a-HfO2 on a-In2O3, In atom (bonded to 4 O at 2.04 to 2.12 Å and 1 F at 2.21 Å; bonded to the added F; 0.7 Å into the amorphous HfO2 from the interface) at an O vacancy with added F (charge +1; 2.3 Å into the amorphous HfO2 from the interface) in a stack by r2SCAN ΔSCF on HSE06 geometries (remark: atoms' shifts narrowly missed their lab check; one small model of the interface; includes this model's interface dipole) → indium 3d binding energy minus its average over the interior of the amorphous In2O3 lacking the defect 0.39 eV